Compound, Space group, Method, Result
KVF4, Pna21, r²SCAN+U shifted to the HSE06 gap, onset of direct absorption at 1 per μm 4.86 eV; computed onset above band gap 1.23 eV; onset of direct absorption at 10 per μm 4.91 eV; direct absorption at 589 nm 0.00 per μm; efficiency of an ideal solar cell 0.5 μm thick by direct absorption 0.1 %
SrNiPtGe2, I-4m2, DFT (r2SCAN), bulk modulus 80 GPa
cubic double perovskite Sr2MgTeO6, -, r²SCAN shifted to the HSE06 gap, refractive index at long wavelengths 1.83; electronic permittivity 3.35; refractive index at 589 nm 1.85; Abbe number 53; onset of direct absorption at 1 per μm 5.39 eV; computed onset above band gap 0.90 eV
Zr4SiTe5, "C2/m, monoclinic", r²SCAN+rVV10, absorption of a small sphere in water (400 to 700 nm) 17 μm²/μm³; absorption of a small sphere in water (700 to 1350 nm) 5.6 μm²/μm³
ordered Sr0.25Ca0.75, "C2/m, monoclinic", DFT (r2SCAN), shear modulus 7.2 GPa; Young's modulus 18.9 GPa; Poisson ratio 0.30; density 1.86 g/cm³; hydrostatic bulk modulus 15.9 GPa; universal anisotropy index 3.5
Ba3Zn2Sn2, C2/m, DFT (r2SCAN), resistivity times mean free path along worst axis 60.7 ×10⁻¹⁶ Ω m²
Sr3Pt4Zn4, "Immm, orthorhombic", DFT (r2SCAN), reflectance (450 nm) 47 %; reflectance (550 nm) 51 %; reflectance (633 nm) 54 %; reflectance (650 nm) 53 %
Ru2TiGa, "P4/mmm, tetragonal", DFT (r2SCAN), quadrupole coupling size (Ti) 6.09 MHz; highest NQR line (Ti) 1.30 MHz; field gradient Vzz (Ga) 2.90 ×10²¹ V/m²; field gradient's asymmetry (Ga) 0.00; quadrupole coupling size (Ga) 12.0 MHz; highest NQR line (Ga) 6.00 MHz
BaNdFe2O5, "P4/mmm, tetragonal", r²SCAN+U, distance to the next valence band of its spin 1.56 eV
K3LiCr2Cl9, "P-3m1, trigonal", r²SCAN+U shifted to the HSE06 gap, refractive index at 589 nm (across c) 1.56; refractive index at 589 nm (along c) 1.37
SrTiGe2O7, "C2, monoclinic", DFT (r2SCAN), mean Bader basin volume (Sr) 16.1 Å³; mean Bader basin volume (Ti) 7.1 Å³; mean Bader basin volume (Ge) 7.8 Å³; mean Bader basin volume (O) 14.6 Å³
La2Pt4InSn, P-3m1, DFT (r2SCAN), states at the Fermi level per eV per atom of its element (La 5d) 0.53; states at the Fermi level per eV per atom of its element (La 4f) 0.076; states at the Fermi level per eV per atom of its element (Pt 5d) 0.19; states at the Fermi level per eV per atom of its element (In 5s) 0.052; states at the Fermi level per eV per atom of its element (In 5p) 0.69; states at the Fermi level per eV per atom of its element (Sn 5s) 0.047